First-principles data

Pt(111) on GeO2(0001) (quartz structure) was studied in r²SCAN+rVV10 with HSE06 band edges, where its ΦBn equals 1.22 eV.
cubic Na (110) on monoclinic Zn2V2O7 (111) was studied in r²SCAN+rVV10 with HSE06 band edges (remark: this method failed a lab check: a barrier's change between two metals on one substrate), where its ΦBn equals 0.353 eV and its ΦBp equals 3.10 eV.